Pt₂RhGa (P4/nmm, No. 129); GGA-PBE; heat of formation: -0.30 eV/atom